Simulation summary

## B6 Ga1 Ni20 Sn2 (311) surface (No. 225), non-spin-polarized
r²SCAN results
E_surf: 2.36 J m-2

## Be3 N3 Sc1 (No. 162)
r²SCAN results
formation enthalpy: -1.35 eV atom⁻¹